formula	case	method	remark	infrared intensity (per cell, field normal to the surface) [km/mol]
Q³ α-cristobalite SiO2(101) surface (4.9 SiOH nm⁻²)	band of the O-H stretch of OH bonded to B (one mode per cell) at the reacting site before the step B-O-H* + HfCl4 → B-O-HfCl3* + HCl (earlier: BCl3 binds at O-H and loses Cl as HCl, then H2O replaces the grafted group's Cl with OH, releasing HCl (twice)), A_cell = 1.6 nm²	DFT (PBEsol)	not checked against measurements	40